Computed values

[r²SCAN+rVV10] triclinic PdUSe6 (P-1): sizes of spin moments (with spin-orbit coupling, U) = 1.02 μB
[r²SCAN+U] monoclinic Co(VO)2(PO4)2 (P2_1/c): largest spin moment within a sphere = 2.61 μB, best other order less best altermagnet = -6.2 meV per magnetic atom